Computed values

compound	case	theory	remark	change in work function after coating (Δφ) [eV]
(100) face of bare copper	ordered monolayer of the carboxylic acid C13H26O2 (R-COOH → RCOO* + ½ H2, R = dodecyl), 1-molecule cell, 3.94 molecules/nm²	optB88-vdW on rev-vdW-DF2 geometries	this kind of calculation missed its lab check; such changes were mostly too negative; noisy by about 0.05 eV	-0.85